When Sn3Ge2Si7 (P3m1) is calculated with PET-OMat-S (machine-learned potential), the shear modulus (Hill average) is 40.72 GPa, the Young's modulus (Hill average) is 100.5 GPa, the elastic constant C11 is 121.3 GPa, the elastic constant C12 is 35.75 GPa, the elastic constant C13 is 30.26 GPa and the elastic constant C33 is 131.4 GPa.

When Sn₂Cr₅V (P4̄m2, no. 115) is calculated with MACE-MPA-0 (machine-learned potential), the shear modulus (Hill average) is 32.30 GPa, the Young's modulus (Hill average) is 90.30 GPa, the elastic constant C11 is 239.6 GPa, the elastic constant C12 is 109.6 GPa, the elastic constant C13 is 112.5 GPa and the elastic constant C33 is 186.5 GPa.